r2SCAN shifted to the HSE06 gap run on AcLaO2Se (space group I4mm) finished: refractive index for 589 nm light polarised normal to the c axis = 2.41, c-axis refractive index at 589 nm = 2.30
r²SCAN run on AlPd2La (space group P63/mmc) finished: 3p-projected electron count per Al site in the occupied bands = 2.0, aluminum 3p band centre (filled states only, Fermi level at zero) = -2.83 eV
r²SCAN run on Zn4AuIr2 (space group Cmmm) finished: elastic modulus c44 = 30.8 GPa, elastic modulus c55 = 75.6 GPa, elastic modulus c66 = 88.6 GPa
r²SCAN run on Al2Zn2MgBa (space group P-3m1) finished: 5p-projected electron count per Ba site in the occupied bands = 6.0, barium 5p band centre (filled states only, Fermi level at zero) = -13.65 eV, 3d-projected electron count per Zn site in the occupied bands = 10, zinc 3d band centre (filled states only, Fermi level at zero) = -7.59 eV, 3p-projected electron count per Al site in the occupied bands = 3.3, aluminum 3p band centre (filled states only, Fermi level at zero) = -2.39 eV
r²SCAN run on Rh2RuFe (space group P4/mmm) finished: bulk modulus B = 256 GPa
r²SCAN run on Sn5In2Ba2 (space group P4/mmm) finished: electronic density of states at the Fermi level N(EF) = 0.50 per eV per atom
r²SCAN run on CrAg3O4Cl (space group P4/nmm) finished: formation energy per atom = -1.1 eV atom⁻¹
r²SCAN run on CuNi2Ge4 (space group R-3m) finished: Im ε_inter at ħω = 3 eV = 16, Im ε_inter at ħω = 5 eV = 9.2
r²SCAN run on Ni5PtZn2 (space group Cmmm) finished: main component Vzz of the EFG tensor at Zn = 1.14 ×10²¹ V/m², asymmetry parameter η of the Zn EFG tensor = 0.26, absolute value of the nuclear quadrupole coupling constant of zinc = 3.35 MHz, highest Zn NQR frequency = 0.993 MHz
r²SCAN run on Co3CuS8 (space group R-3) finished: minimum S–S interatomic distance = 2.08 angstrom, dNN(Co–S) = 2.30 angstrom, dNN(Cu–S) = 2.43 angstrom
r2SCAN+U+rVV10 run on VTiTlCl6 (space group C2/c) finished: formation energy per atom = -1.6 eV atom⁻¹
r²SCAN run on Ti2Nb2C3 (space group C2/m) finished: Re(ε) at 633 nm = 2.1, ε2 at 633 nm = 19
r²SCAN run on Fe2ZrHf (space group Fm-3m) finished: formation energy per atom = -0.1 eV atom⁻¹
HSE run on ZrW2O8 (space group P213) finished: calculated Eg = 5.2 eV [expt.: band gap 4.0 eV (powder)]
r²SCAN run on Zn3Pt2Zr (space group P6/mmm) finished: ρ × λ (worst axis) = 20.6 ×10⁻¹⁶ Ω m²
r2SCAN+rVV10 run on U2H2BrCl3 (space group P3m1) finished: valence-band hole effective mass within the ab plane = 12 m_e
r2SCAN+rVV10 run on Cu2RhBa2 (space group R-3m) finished: Bader partial charge averaged over Ba sites = 0.83 e, Bader partial charge averaged over Rh sites = -0.89 e, Bader partial charge averaged over Cu sites = -0.29 e
r2SCAN+rVV10 run on CdMgBaAs2 (space group P3m1) finished: absolute value of the nuclear quadrupole coupling constant of magnesium = 0.255 MHz, highest Mg NQR frequency = 0.077 MHz, main component Vzz of the EFG tensor at Cd = 0.49 ×10²¹ V/m², asymmetry parameter η of the Cd EFG tensor = 0.00
HSE run on KAg2ReBr8 (space group P-1) finished: calculated Eg = 0.5 eV
r2SCAN+rVV10 run on BiLiGe3Te5 (space group R3m) finished: electron density-of-states effective mass = 2.2 m_e, effective density of states in the conduction band at room temperature = 7.9e+19 per cm³, gap to the next-higher conduction band = 0.00 eV, mh* = 0.40 m_e, DOS effective mass m*_DOS (holes) = 1.2 m_e, hole effective density of states (Nv) at room temperature = 3.4e+19 per cm³
r2SCAN+rVV10 run on ZrInCuTe3 (space group P21/m) finished: inverse volume compressibility = 32.1 GPa
r²SCAN run on Cs2PuP2O8 (space group P-3m1) finished: electron mass m* in the basal (ab) plane = 16 m_e
r2SCAN+U run on UCrBiO6 (space group P-31c) finished: electron mass m* in the basal (ab) plane = 27 m_e
r²SCAN run on Na2ZnO4H4 (space group P21/c) finished: Bader partial charge averaged over Na sites = 0.88 e, Bader partial charge averaged over Zn sites = 1.27 e, Bader partial charge averaged over O sites = -1.32 e, Bader partial charge averaged over H sites = 0.56 e
r²SCAN run on Al3Tb2Si2 (space group C2/m) finished: main component Vzz of the EFG tensor at Si = 2.02 ×10²¹ V/m², asymmetry parameter η of the Si EFG tensor = 0.62
r2SCAN+U run on CeCrAs2O8 (space group P-3) finished: main component Vzz of the EFG tensor at Cr = -1.66 ×10²¹ V/m², asymmetry parameter η of the Cr EFG tensor = 0.00, absolute value of the nuclear quadrupole coupling constant of chromium = 6.03 MHz, highest Cr NQR frequency = 3.02 MHz, main component Vzz of the EFG tensor at As = -2.89 ×10²¹ V/m², asymmetry parameter η of the As EFG tensor = 0.00
r²SCAN run on In2IrLa3 (space group Cmmm), 193Ir Mössbauer parameters finished: isomer shift at Ir nuclei with respect to a metallic Ir absorber = 3.62 mm/s
r²SCAN run on TiRhPdSe4 (space group Cm) finished: main component Vzz of the EFG tensor at Rh = -1.72 ×10²¹ V/m², asymmetry parameter η of the Rh EFG tensor = 0.41, main component Vzz of the EFG tensor at Ti = -1.78 ×10²¹ V/m², asymmetry parameter η of the Ti EFG tensor = 0.30, absolute value of the nuclear quadrupole coupling constant of titanium = 10.6 MHz, highest Ti NQR frequency = 2.25 MHz
r2SCAN with spin–orbit coupling run on CdLaCsO3 (space group P21/m) finished: SOC-corrected r2SCAN band gap = 2.63 eV
r²SCAN run on NiCo6Y12 (space group Im-3) finished: net spin moment = 0.0 μB per atom
r²SCAN run on Ti2Eu2O7 (space group Fd-3m) finished: electron band mass = 8.40 m_e
r²SCAN run on SnPt4Sr2Sb3 (space group P-4m2) finished: L* (CIELAB colour) = 77, color coordinate a* = -1, b* coordinate in CIELAB colour space = 13, C* (CIELAB color) = 13